compound & system & method & Al–As interatomic distance (4 closest As neighbours) [Å] & longitudinal force constant Φ$_L$(Al–As) for the 4 As atoms nearest to Al [eV/Å²] & Al–Ga interatomic distance (6 closest Ga neighbours) [Å] & longitudinal force constant Φ$_L$(Al–Ga) for the 6 Ga atoms nearest to Al [eV/Å²] \\
\hline
GaAs & $\mathrm{Al_{i}}$ center, charge +3 & hybrid DFT (HSE06) & 2.48 & 4.6 & 2.96 & 1.9 \\